First-principles data

* monoclinic F5 Sr1 V1 (P21/c, monoclinic): r2SCAN+U free path beyond which half of the heat is carried at 300 K by the Boltzmann equation in r2SCAN+U 8.6 nm, share of the heat-carrying phonons' scattering that is by four-phonon collisions at 300 K by the Boltzmann equation in r2SCAN+U 14.0 %
* monoclinic Ni1 Se6 V2 (C2/m, monoclinic), spin-orbit: if heavy: linear response in r2SCAN electron-phonon coupling λ in r2SCAN, with any correction for spin-orbit coupling 0.47